Calculated properties

Compound & Space group & System & Functional & Remark & Result \\
\hline
WMo2S6 & Cm & sheet, 2 layers & HSE06 & - & computed min. direct gap 1.721 eV \\
NaCl & - & (110) slab, slab thickness of about 8 Å & PBE & - & cell parameter a 4.020 Å; b-axis lattice constant 5.684 Å; ⟨d_NN⟩ 2.727 Å; vertical distance between the top and bottom atoms 6.082 Å \\
orthorhombic LiHS & Pmc21, no. 26 & Br on the S site (Br_S) (site 1 of 2), 1/8 substitution & LDA & - & total magnetization of the cell 1 μB; maximum spin magnetic moment on a single atom 0.679 μB \\
orthorhombic Zn3SO2 (110) surface & Cmc21, no. 36 & 10.2-Å-thick slab & r2SCAN & - & ionisation energy 6.60 eV \\
MgTe & - & (10-10) slab, t ≈ 7 Å, outermost Te atoms replaced with Se & HSE06 & - & computed min. direct gap 2.319 eV \\
Hf5Ga3 & P63/mcm & neutral Hf vacancy (15-fold site), 32-atom cell, Ga-rich & LAK & doubtful: it includes the strain energy of another functional's geometry & formation energy 3.06 eV \\
orthorhombic WSiC2 (010) surface & Pmn21, no. 31 & 13.3-Å-thick slab & PBEsol & - & ⟨d_NN⟩ 1.902 Å; film thickness t from the outermost nuclear positions 11.61 Å; separation of the closest pair of atoms 1.863 Å \\
trigonal Pt2SSe3 & P3m1, no. 156 & neutral Se vacancy (V_Se) (site 2 of 3), relative to the pure elements, supercell of 24 atoms & TPSS & doubtful: it includes the strain energy of another functional's geometry & formation energy 1.63 eV \\